Formula & Symmetry & System & Functional & Remark & Result \\
\hline
Hf1 Se6 Te2 Zr3 & Cm, no. 8 & bromine at the selenium position (Br$_{\mathrm{Se}}$) (site 4 of 6), 1 in 24 & rVV10 & - & density of states within about 0.4 eV of the Fermi level 0.272 states/eV per atom \\
Ca1 H1 Sb1 Zn1 & R-3m, no. 166 & tellurium at the antimony position (Te$_{\mathrm{Sb}}$), 1 in 8 & HSE06 & doubtful: it includes the strain energy of another functional's geometry & substitution energy 0.28 eV \\
Al1 N1 Ta1 Ti1 (11-20) surface & P-6m2, no. 187 & 7.5 Å film & GAM & doubtful: it includes the strain energy of another functional's geometry & surface energy 2.71 J/m2 \\
Al1 Pt1 Ta1 (110) surface & F-43m, no. 216 & 6.4 Å film & HSE06 & - & work function 4.49 eV \\
hexagonal La2O3 & P-3m1 & Si substituting for O (6-fold site), 11.1% Si & r2SCAN & doubtful: two programs disagree under PBEsol & largest spin moment on one atom 0.474 μB \\
Mo3 P8 Ta3 W2 & Pm, no. 6 & - & r2SCAN & - & density of states within about 0.4 eV of the Fermi level 0.384 states/eV per atom \\
HfPd4Au4 & I4/mmm & (001) surface, 5.8 Å film & PBEsol & - & work function 4.91 eV \\
Ca4 Ga1 Sb1 & P4/mmm, no. 123 & neutral calcium vacancy defect (Vac$_{\mathrm{Ca}}$), 24-atom cell, from the pure elements & LDA & - & formation energy 1.77 eV \\
Hg2 Se3 Te1 Zn2 & P-4m2, no. 115 & neutral selenium interstitial (Se$_{\mathrm{i}}$), 32-atom cell, from the pure elements & r2SCAN+D3(BJ)-ATM & doubtful: it includes the strain energy of another functional's geometry & formation energy 1.10 eV \\
K2CuIrH6 & P-3m1 & - & PBEsol & - & volume 13.6 Å³/atom \\
Rb2AgBr3 & Pnma & neutral Br vacancy (site 2 of 3), 48-atom cell & LDA & - & calculated widest gap near the Fermi level 2.502 eV; calculated gap between filled and empty levels 0.000 eV \\
ordered Sn$_{0.75}$Ge$_{0.25}$O$_{2}$ (001) surface & Immm, no. 71 & 10.0 Å film & HSE06 & - & surface energy 1.21 J/m2 \\
orthorhombic lanthanum yttriate & Pnma, no. 62 & tantalum at the yttrium position (Ta$_{\mathrm{Y}}$), 1 in 8 & PET-OMat-S (machine-learned potential) & - & substitution energy 3.85 eV \\
Se1 Sn1 Te1 (010) surface & Pnma, no. 62 & 8.0 Å film & PBEsol & - & electron affinity 4.49 eV \\
BaPt2CuGa4 & R-3m & neutral O interstitial, 32-atom cell & LDA & - & density of states within about 0.4 eV of the Fermi level 0.394 states/eV per atom \\
Al1 As4 Ga2 In1 & I-42m, no. 121 & antimony at the arsenic position (Sb$_{\mathrm{As}}$), 1 in 16 & HSE06 & - & calculated widest gap near the Fermi level 1.177 eV; calculated gap between filled and empty levels 1.177 eV \\